DFT results

Calculations on Ti2W2S5Te3 in #8 with r2SCAN+D3(BJ) yield an average bond length from Ti to its 4 closest atoms of 2.406 angstrom.
Calculations on TiSiO4 in #3 with PBE yield an average bond length from Ti to its 4 closest atoms of 1.819 angstrom.
With PBEsol, we obtain for TiSiN2O in #9 an average bond length from Ti to its 4 closest atoms of 1.883 angstrom.
With PBEsol, we obtain for Ge2TiSiN4O2 in #1 an average bond length from Ti to its 4 closest atoms of 1.878 angstrom.
With PBEsol, we obtain for Sc2Ti2O7 in C2/m an average bond length from Ti to its 4 closest atoms of 1.837 angstrom.